First-principles data

Ge<sub>4</sub>Si<sub>5</sub>C<sub>3</sub> (space group P3m1) | LDA | DOS near E<sub>F</sub> (about ±0.4 eV): 0.133 states/eV per atom
BaSrMg<sub>5</sub>Au<sub>5</sub> (space group Pmmm) | r²SCAN | DOS near E<sub>F</sub> (about ±0.4 eV): 0.432 states/eV per atom
In2Al6N4Sb3As (space group Cm) | GGA-PBEsol | DOS near E<sub>F</sub> (about ±0.4 eV): 0.181 states/eV per atom
HfZr<sub>2</sub>Pd<sub>4</sub>As<sub>4</sub> (space group Pm) | v2-sregTM | DOS near E<sub>F</sub> (about ±0.4 eV): 0.233 states/eV per atom
Li<sub>3</sub>ZnSc<sub>8</sub>Ni<sub>4</sub> (space group I4/mmm) | GGA-PBEsol | DOS near E<sub>F</sub> (about ±0.4 eV): 0.845 states/eV per atom
CrWB4 (space group P6/mmm) | LDA | DOS near E<sub>F</sub> (about ±0.4 eV): 0.603 states/eV per atom | spin polarization near the Fermi level: 24.16 % | maximum local spin moment: 0.876 μB
InAl5NSb5 (space group P3m1) | TPSS | DOS near E<sub>F</sub> (about ±0.4 eV): 0.117 states/eV per atom
Pd<sub>9</sub>AuSn<sub>2</sub> (space group P-3m1) | LDA | DOS near E<sub>F</sub> (about ±0.4 eV): 0.520 states/eV per atom
Co2N (space group Pbcn) | r²SCAN | DOS near E<sub>F</sub> (about ±0.4 eV): 0.939 states/eV per atom
ZrMnPt2 (space group I-4m2), spins up-up-down | HLE17 | DOS near E<sub>F</sub> (about ±0.4 eV): 0.609 states/eV per atom | spin polarization near the Fermi level: -14.07 % | maximum local spin moment: 4.049 μB
SrMg6Zn4 (space group P-6m2) | GGA-PBEsol | DOS near E<sub>F</sub> (about ±0.4 eV): 0.383 states/eV per atom
W<sub>2</sub>CrTe<sub>4</sub>Se<sub>2</sub> (space group P3m1), no spin | BEEF-vdW | DOS near E<sub>F</sub> (about ±0.4 eV): 0.417 states/eV per atom
Y3Cu4Ge4 (space group Immm) | r2SCAN+rVV10 | DOS near E<sub>F</sub> (about ±0.4 eV): 0.218 states/eV per atom
Rh<sub>5</sub>Pt (space group P4/mmm), on the lattice of Rh5Co | HSE | DOS near E<sub>F</sub> (about ±0.4 eV): 0.907 states/eV per atom
VSn<sub>2</sub> (space group Fddd) | GGA-PBEsol | DOS near E<sub>F</sub> (about ±0.4 eV): 0.690 states/eV per atom | Voigt–Reuss–Hill shear modulus: 58.68 GPa | Young's modulus (Voigt–Reuss–Hill average): 148.9 GPa | polycrystalline Poisson's ratio ν (Hill average): 0.269 | aggregate compressional wave velocity V<sub>P</sub>: 4.781 km/s | v<sub>t</sub> (polycrystal): 2.687 km/s
Ba<sub>3</sub>Cu<sub>6</sub>SiGe<sub>2</sub> (space group C2/c) | HSE | DOS near E<sub>F</sub> (about ±0.4 eV): 0.325 states/eV per atom
CrPt9Au2 (space group P4/mmm) | GGA-PBEsol (remark: doubtful) | DOS near E<sub>F</sub> (about ±0.4 eV): 1.137 states/eV per atom | maximum local spin moment: 2.342 μB
Ta<sub>5</sub>VPt<sub>2</sub> (space group P-4m2), spins alternating (100) planes | GGA-PBEsol | DOS near E<sub>F</sub> (about ±0.4 eV): 1.053 states/eV per atom | maximum local spin moment: 0.000 μB | total energy referenced to the ferromagnetically initialised calculation: 12.98 meV per V atom
NbMoW<sub>2</sub>Ru<sub>4</sub>Co<sub>8</sub> (space group I4mm), at 2.5 GPa | LDA | DOS near E<sub>F</sub> (about ±0.4 eV): 0.905 states/eV per atom
TaNb<sub>2</sub>Si<sub>6</sub> (space group I2<sub>1</sub>2<sub>1</sub>2<sub>1</sub>), I212121 order with 33% unlike pairs | vdW-DF-cx | DOS near E<sub>F</sub> (about ±0.4 eV): 0.315 states/eV per atom
Ti3VS3Se5 (space group P3m1), +3% uniaxial strain along [1-100] | LDA | DOS near E<sub>F</sub> (about ±0.4 eV): 0.570 states/eV per atom | spin polarization near the Fermi level: -6.85 % | maximum local spin moment: 0.557 μB
ZnHgAs<sub>2</sub>P<sub>2</sub> (space group C2), C2 order with 83% unlike pairs | GGA-PBEsol | DOS near E<sub>F</sub> (about ±0.4 eV): 0.084 states/eV per atom | total energy with respect to the C2 configuration with 67% unlike-atom pairs: 18.58 meV/atom
Ag3AsO4 (space group P-43n), -2% biaxial strain in the (001) plane | r²SCAN | DOS near E<sub>F</sub> (about ±0.4 eV): 0.249 states/eV per atom | energy relative to the unstrained structure: 3.606 meV/atom | mean in-plane normal stress in the tension-positive convention: -1.886 GPa
Ru<sub>4</sub>NiCu<sub>3</sub>Al<sub>8</sub> (space group Amm2), -1% biaxial strain in the (010) plane | r²SCAN | DOS near E<sub>F</sub> (about ±0.4 eV): 0.325 states/eV per atom | energy relative to the unstrained structure: 2.596 meV/atom | mean in-plane normal stress in the tension-positive convention: -3.103 GPa
Sc3Ag3VSe8 (space group R-3m) | GGA-PBEsol | DOS near E<sub>F</sub> (about ±0.4 eV): 0.379 states/eV per atom | spin polarization near the Fermi level: 63.46 % | maximum local spin moment: 1.358 μB
BaSrMg<sub>5</sub>Hg<sub>5</sub> (space group Pmmm), on the lattice of BaSrMg5Ag5 | BEEF-vdW | DOS near E<sub>F</sub> (about ±0.4 eV): 0.498 states/eV per atom
C6H2Cl2Te4 (space group P21/c) | LDA (remark: doubtful) | DOS near E<sub>F</sub> (about ±0.4 eV): 0.129 states/eV per atom
YGe<sub>3</sub> (space group I4/mmm) | optB88-vdW | DOS near E<sub>F</sub> (about ±0.4 eV): 0.423 states/eV per atom
Zr8SiC3 (space group R-3m), at 8 GPa | r²SCAN | DOS near E<sub>F</sub> (about ±0.4 eV): 0.511 states/eV per atom
Mg<sub>5</sub>ZrTa<sub>3</sub> (space group C2) | GGA-PBEsol | DOS near E<sub>F</sub> (about ±0.4 eV): 0.602 states/eV per atom
Al6Te7Se (space group Pm), at 0.5 GPa | rev-vdW-DF2 | DOS near E<sub>F</sub> (about ±0.4 eV): 0.207 states/eV per atom
TiNbCo<sub>2</sub>Cu (space group Pmc2<sub>1</sub>) | LDA | DOS near E<sub>F</sub> (about ±0.4 eV): 0.860 states/eV per atom